First-principles data

HSE06 run on cuprite Cu2O, +1.6% isotropic strain within the (110) plane finished: computed VBM–CBM gap = 1.87 eV [observed: unstrained Cu2O (cuprite, Pn-3m): band gap = 2.17 eV]